Task: estimate the optB88-vdW on rev-vdW-DF2 geometries result for an ordered monolayer of the thiol C11H24OS (R-SH → RS* + ½ H2, R = 11-hydroxyundecyl) on bare Ni(111) (4.81 molecules per nm², 1 per cell) (remark: not checked against measurements; noisy by about 0.05 eV).
Answer: φ (uncoated substrate) 5.39 eV

Q: What does PBEsol on rescaled r²SCAN geometries give for the H_i–H_i defect pair in Mo (Im-3m, No. 229) (108-site cell, pair separation 1.62 Å, 3 common host neighbours, 4 Mo neighbours for each H) (remark: not checked against measurements)?
A: The binding energy Eb (positive values indicate an attractive interaction) is -0.374 eV.

Task: estimate the PBEsol result for O atoms randomly occupying interstitial sites in ZrSi2 (Cmcm, No. 63) (c = 5.9/100 per lattice site).
Answer: electronic density of states at the Fermi energy, N(EF) 0.25 states/(eV atom)

Q: What does DLPNO-CCSD(T)/CBS//B3LYP-D4 plus ωB97M-V/SMD solvation give for the aqueous cleavage of the Si-N bond of Si(NH2)2(OH)-NHSiH3 (a cluster model of silicon nitride) by HF (2 further explicit waters, etchant at 1 mol/L, associative path) (remark: this method missed its lab check)?
A: The free energy of the adduct INT4 relative to the isolated reactants at 25 °C is -59.5 kJ mol⁻¹, the Gibbs free energy of the fifth intermediate (adduct) relative to the separated reactants at 25 °C is -7.9 kJ mol⁻¹, the Gibbs energy of the sixth transition state relative to the separated reactants, H transfer, 25 °C is -6.3 kJ mol⁻¹, the relative Gibbs energy of adduct IM6 at 25 °C (separated reactants = 0) is -20.2 kJ mol⁻¹, the ΔG of the seventh saddle point relative to separated reactants, breaking of the Si-N bond, 25 °C is -11.3 kJ mol⁻¹ and the ΔG of the product complex vs. separated reactants (25 °C) is -73.5 kJ mol⁻¹.

Q: What does r²SCAN molecular dynamics give for the recoil ejection of Mg from the surface of bare MgO(100) (kick 50° from the outward normal at a random open azimuth to the Mg atom, which has 5 Mg-O bonds to the surface and lies 0.04 Å below the highest atom, 1.41 nm² cell at 0 K, one trajectory after a recoil of 18.21 eV)?
A: The outward z-displacement of Mg at time 60.93 fs is 3.53 Å, the outward z-displacement of Mg at time 80.39 fs is 4.03 Å and the outward z-displacement of Mg at time 106.52 fs is 4.51 Å.

Q: What does rev-vdW-DF2 give for the band of the Si-N stretch of NH2 bonded to Si (mixed with the bend of NH bonded to two Si; motion of the slab's own bonds; 2 modes per cell) at the reacting site after the step N-HfCl3* + NH3 → N-HfCl2(NH2)* + HCl (earlier: HfCl4 binds at N-H and loses Cl as HCl) on β-Si3N4(0001) surface terminated with 6.0 NH2 and 6.0 NH per nm² (cell covering 1.5 square nanometres) (remark: such values missed their lab check in r2SCAN+rVV10; the product may have lower forms)?
A: The mean harmonic wavenumber weighted by IR intensity is 812 cm⁻¹.

Q: What does ωB97X-D3(BJ) give for gaseous BMe3(SMe2)⁻ (doublet, in loosely held pieces, anion of: (dimethyl sulfide)trimethylboron) (remark: the ion is at best metastable)?
A: The shortest B–C interatomic distance is 1.636 Å and the B-S internuclear distance is 1.988 Å.

Q: What does PBEsol on HSE06 geometries give for the hafnium–phosphorus complex (HfGe–PGe) in hexagonal GeO2 (charge 0, spin 1/2, about C1 symmetry, nucleus: O with 1 P at 1.53 Å and 1 Hf at 2.23 Å, 2.63 Å from the atom with the most spin) (remark: this charge is never the stable one)?
A: The isotropic hyperfine parameter a for ¹⁷O is -110 MHz, the anisotropic ¹⁷O hyperfine coupling constant b (A∥ = a + 2b) is -10.6 MHz, the ¹⁷O quadrupolar coupling constant CQ is -4.02 MHz and the ∫(ρ↑ − ρ↓) dV over the atom's Voronoi cell is 0.098 electrons.

Q: What does PBEsol on r²SCAN geometries give for germanium at the aluminum position (GeAl) in Al3Ru2 (I4/mmm, No. 139) (lowest-energy inequivalent site) (remark: not checked against measurements)?
A: The dissolution energy of Ge with elemental bulk Ge and Al as reference states is 0.33 eV.

Task: estimate the LAK + defect scattering theory result for the oxygen–vacancy complex (O_i–V_Al) in AlZr3 (Pm-3m, No. 221) (remark: not checked against measurements).
Answer: Δρ0/c in the dilute limit 17.1 μΩ cm per at.%

Q: What does PW6B95-D3(BJ)//ωB97X-D3(BJ) give for the reactant complex of the gas-phase oxidative addition Cu(acac) + H2O → CuH(acac)(OH) (singlet; acac: acetylacetonate) (remark: not checked against measurements)?
A: The enthalpy at 298 K with respect to the infinitely separated reactants is -63.2 kJ mol⁻¹.

Q: What does r²SCAN with semicore states give for an O atom (bonded to 2 Ga and 1 Zn at 1.79 to 2.11 Å) in amorphous GaZnO_x (Ga/Zn = 1/1) (defect-free, melt-quenched sample 5) (remark: such values missed their lab check; a learned potential made the glass)?
A: The nuclear quadrupole coupling constant C_Q of ¹⁷O is 5.70 MHz.

Q: What does HSE06 give for the tungsten–vacancy complex (WHf–VO) in ZrHfO4 (Pc, No. 7) (polar orthorhombic phase, Hf and Zr in alternate (001) planes, charge +1, spin 1/2, on the O site with 2 Hf and 2 Zr at a mean 2.19 Å, about C1 symmetry, nucleus: Zr with 6 O at 2.03 to 2.34 Å, 3.35 Å from the atom with the most spin) (remark: hardly checked against measurements for such a metal; the isotropic part is numerically unsure by about 3 MHz; the isotropic part lacks core polarization)?
A: The A(⁹¹Zr) principal value (smallest in magnitude) is 5.07 MHz, the A(⁹¹Zr) principal value (middle in magnitude) is 5.84 MHz and the ⁹¹Zr hyperfine interaction tensor eigenvalue of greatest magnitude is 9.36 MHz.

Q: What does r2SCAN give for cleavage fracture on (110) planes in AlTi (P4/mmm, No. 123) (Strukturbericht L1_0, initial layer spacing d = 1.41 Å across the cut, half-crystals ending in Al and Ti respectively) (remark: r2SCAN probably overstates the clean faces' magnetism)?
A: The rigid-body separation energy E_sep at a crack opening of 0.15 Å is 0.088 J/m², the rigid-body separation energy E_sep at a crack opening of 0.3 Å is 0.304 J/m², the rigid-body separation energy E_sep at a crack opening of 0.45 Å is 0.546 J/m², the rigid-body separation energy E_sep at a crack opening of 0.6 Å is 0.876 J/m², the rigid-body separation energy E_sep at a crack opening of 0.75 Å is 1.221 J/m² and the rigid-body separation energy E_sep at a crack opening of 0.8 Å is 1.340 J/m².

Task: estimate the rev-vdW-DF2 result for atomic P adlayer on Rh(100) (1.16 nm² of surface per periodic cell) (remark: a forced packing, past saturation).
Answer: work function at an adsorbate density of 14.6 nm⁻² 5.18 eV, mean Bader partial charge summed over each adsorbate, at 14.6 adsorbates per square nanometer 0.11 e, work function at an adsorbate density of 16.3 nm⁻² 4.88 eV and mean Bader partial charge summed over each adsorbate, at 16.3 adsorbates per square nanometer 0.09 e

Task: estimate the r²SCAN on HSE06 geometries result for the platinum–tellurium complex (PtSi–TeSi) in Si-I (charge +1, spin 1/2, about Cs symmetry, nucleus: Te with 3 Si at 2.57 Å and 1 Pt at 2.59 Å, part of the defect, 2.59 Å from the atom with the most spin).
Answer: ∫(ρ↑ − ρ↓) dV over the atom's Voronoi cell 0.009 electrons

Q: What does HSE06-D3(BJ)//r²SCAN+rVV10 give for the etch step HBr(g) → Br (on 1 W) + H (on 1 O) (HBr splitting its H-Br bond, starting over W and O) on bare (001) surface of monoclinic WO3 (simulation cell with a 1.08 nm² cross-section parallel to the surface) (remark: not checked against measurements)?
A: The pre-reaction adsorption energy, negative for a bound state is -0.53 eV and the energy of the product relative to the separated reactants is -0.45 eV.

Q: What does HSE06 ΔSCF on r²SCAN geometries give for the O atom (of those within 4 Å) whose 1s level changes most at an O vacancy holding one H (charge +1) in amorphous In-Ga-Zn-O (In:Ga:Zn = 1:3:6) (remark: not checked against measurements; a learned potential made the glass; without the cell's charged background, about 0.2 eV higher per unit of positive charge; some sites include a lasting rearrangement of the glass)?
A: The mean O 1s core-level binding-energy shift over 24 sites (relative to the O mean in the defect-free film) is 0.24 eV, the lowest of 24 site-resolved oxygen 1s binding-energy shifts, with the oxygen mean in the defect-free film taken as zero is -0.58 eV, the O 1s binding energy minus its mean over O atoms in the defect-free film, highest of 24 sites is 0.99 eV, the ΔBE(O 1s) vs. the defect-free film's O mean, avg. of the 4 sites bonded to 2 Ga + 1 Zn is 0.44 eV, the ΔBE(O 1s) vs. the defect-free film's O mean, avg. of the 5 sites bonded to 1 Ga + 2 Zn is 0.01 eV and the ΔBE(O 1s) vs. the defect-free film's O mean, avg. of the 8 sites bonded to 1 Ga + 3 Zn is 0.35 eV.

Task: estimate the ωB97M-V//ωB97X-D3(BJ) result for the gas-phase ligand exchange Mo((CH3)3CN)2Cl2 + AlH3 → MoH((CH3)3CN)2Cl + AlH2Cl.
Answer: Eckart transmission coefficient for the highest-energy transition state at 100 °C 1, Eckart transmission coefficient for the highest-energy transition state at 200 °C 1, Eckart transmission coefficient for the highest-energy transition state at 300 °C 1 and Eckart transmission coefficient for the highest-energy transition state at 400 °C 1

Task: estimate the r²SCAN ΔSCF on r²SCAN+rVV10 geometries result for a surface Ir atom (bonded to H and 9 Ir; level with the adsorbate-free surface's top heavy atom; one of 3 alike) beside the adsorbed product of the step OMe* → H2C=O* + H* (earlier: OMe is adsorbed alone) on pristine iridium (111) substrate (adsorbate coverage of 0.98 per nm²) (remark: the product may have lower forms).
Answer: Ir 4f7/2 BE (vs. EF, one-point calibration to experiment) 60.35 eV, binding energy offset of the iridium 4f7/2 photoemission peak from the substrate's own peak -0.46 eV, initial-state contribution to the Ir 4f7/2 core-level shift relative to the substrate peak -0.47 eV and screening component of the substrate-referenced iridium 4f7/2 binding-energy shift 0.01 eV

Task: estimate the PBEsol result for the band of the bend of OH bonded to Si (mixed with the Si-O stretch of OH bonded to Si; motion of the slab's own bonds; 2 modes per cell) at the reacting site before the step O-H* + Mo(NtBu)2(NMe2)2 → O-Mo(NtBu)2(NMe2)* + HNMe2 on OH-terminated α-cristobalite SiO2(101) with 4.9 single Si-OH groups per nm² (cell covering 1.6 square nanometres) (remark: not checked against measurements).
Answer: surface-normal component of the infrared intensity per cell 17 km/mol

Task: estimate the r2SCAN result for Al on In's site near the interface of amorphous Al2O3 on amorphous In3GaZn2O8 (3.1 Å into the amorphous In3GaZn2O8 from interface 1, at a site bonded to 4 O) (remark: one site in one model; shallow levels aren't counted; includes a wider rearrangement of the stack).
Answer: charge state stable throughout the band gap of amorphous In3GaZn2O8 0.00 e

Task: estimate the PBEsol on HSE06 geometries result for N on O's site next to Sc on Hf's site in monoclinic HfO2 (P21/c) (charge -1, spin 1/2, on the O site with 4 Hf at a mean 2.20 Å, about C1 symmetry, nucleus: O with 4 Hf at 2.12 to 2.29 Å, 2.61 Å from the atom with the most spin) (remark: this charge is never the stable one).
Answer: isotropic hyperfine parameter a for ¹⁷O -9.65 MHz, anisotropic ¹⁷O hyperfine coupling constant b (A∥ = a + 2b) -5.47 MHz and ∫(ρ↑ − ρ↓) dV over the atom's Voronoi cell 0.033 electrons

Q: What does r²SCAN on HSE06 geometries give for the beryllium–vacancy complex (BeB–VN) in c-BN (charge +1, spin 1/2, about C3v symmetry, nucleus: B with 4 N at 1.52 to 1.59 Å, 2.58 Å from the atom with the most spin, mean of 6 alike)?
A: The e²qQ/h for ¹¹B is 0.55 MHz and the ∫(ρ↑ − ρ↓) dV over the atom's Voronoi cell is 0.001 electrons.

Q: What does r2SCAN give for an O atom (neighbours Zn at 2.07 Å (which has 4 O), In at 2.10 Å (5 O), In at 2.27 Å (4 O), In at 2.29 Å (6 O); 1.7 Å from the defect) at an O vacancy (charge +2; the missing O was bonded to 2 In and 2 Zn; nearest metals In at 2.0 Å, In at 2.2 Å, Zn at 2.6 Å, Zn at 2.9 Å and Zn at 3.1 Å) in amorphous In-Ga-Zn-O (In:Ga:Zn = 3:1:1) (remark: not checked against measurements; a learned potential made the glass; includes a lasting rearrangement of the glass; without the cell's charged background, about 0.2 eV higher per unit of positive charge; with the core hole its sign may differ)?
A: The O 1s XPS binding energy shift (initial-state approximation) referenced to the mean of all O sites in the defect-free film is 0.92 eV and the defect-induced initial-state shift in the O 1s binding energy of the same atom is 0.78 eV.

Task: estimate the ωB97X-D3(BJ) result for the gas-phase abstraction Rh(EtCp)(cod) + H → Rh(cyclo[C(CH2CH2)CHCHCHCH])(cod) + H2 (cod: 1,5-cyclooctadiene).
Answer: H–H bond distance (new bond, second product) 0.76 Å and Mayer bond order (MBO) of the H–H bond formed in the second product 1.00

Task: estimate the r²SCAN+rVV10//rev-vdW-DF2 result for the SiH4* → SiH3* + H* elementary reaction on Si-terminated IrSi ((011) facet, axes b < a < c) with an Si precoverage of 7.6 per nm² (1.57 nm² of surface per periodic cell) (remark: the same calculation in rev-vdW-DF2 missed its lab check on clean surfaces' barriers).
Answer: activation barrier relative to the adsorbed reactant 0.20 eV, reverse activation energy relative to the separately adsorbed products 1.37 eV and transition-state energy relative to the gas-phase reactant -0.12 eV

Task: estimate the CCSD(T)//ωB97X-D3(BJ) result for the protonolysis reaction In(CH3)2(NH2)(g) + NH3(g) → In(CH3)(NH2)2(g) + CH4(g) (remark: the same calculation in ωB97M-V missed its lab check on activation energies; its basis overbinds saddles with such heavy atoms, so the barrier is probably too low).
Answer: H(TS) − H(separated reactants) at 298 K on the singlet (S = 0) surface 87.7 kJ mol⁻¹

Task: estimate the ωB97X-D3(BJ) result for the reactant complex of the gas-phase oxidative addition Rh(C2H4)(acac) + CH4 → RhH(C2H4)(acac)(CH3) (singlet; acac: acetylacetonate).
Answer: S − ΣS(free reactants) at 298 K, 1 bar -130.6 J/(mol K) and Hirshfeld fragment charge (first reactant) -0.06 e

Q: What does optB88-vdW//rev-vdW-DF2 give for COOH adsorbed on Ru(0001) precovered with 1.9 (MeCp) per nm² (1.59 nm² cell) (remark: the same calculation in rev-vdW-DF2 missed its lab check on clean surfaces; the clean surface's cell may differ in width)?
A: The adsorption energy difference from the bare surface (positive if weaker) is -0.18 eV.

Q: What does LAK on r²SCAN geometries give for an In atom (bonded to 5 O; 2.92 Å from the defect) at interstitial H (charge -1; as H on metal; nearest metals In at 1.8 Å, In at 2.6 Å, In at 2.9 Å, In at 3.0 Å and In at 3.1 Å) in amorphous In-Ga-Zn-O (In:Ga:Zn = 10:1:1) (remark: such values missed their lab check, which had only other elements; a learned potential made the glass; the structure isn't a minimum in HSE06; usually not the lowest form at this charge; the sign means little, as η is near 1)?
A: The ¹¹⁵In quadrupolar coupling constant C_Q is 232 MHz.

Task: estimate the result of a mean-field microkinetic model on rev-vdW-DF2 (worse than guessing on published processes) for the NiAl film grown by thermal ALD from successive Ni(CO)4, AlI3 and H2 exposures, in that order, on Al-terminated NiAl(100) (doses: 10 Pa for 2 s then 100 Pa for 10 s then 100 Pa for 10 s, with 5 s purges) (remark: this model missed its lab check; growth from the precursor alone may be false; the model has no sink for the precursor's carbon, so any that stays limits growth; saturation is unsure, as dense layers rebuild the surface; unlimited, CVD-like growth from an endless supply of gas, off the film's composition; not yet steady).
Answer: net growth per cycle (GPC) of Al at 400 °C 0.40 atoms/nm² and net growth per cycle (GPC) of Ni at 400 °C 6.0 atoms/nm²